First-principles data

NiRuSc2 (P4/mmm) by SevenNet-0 (machine-learned potential) → compression modulus 122 GPa
Al2VTi2 (Amm2) by AM05 → density of states within about 0.2 eV of the Fermi energy 0.927 states/eV per atom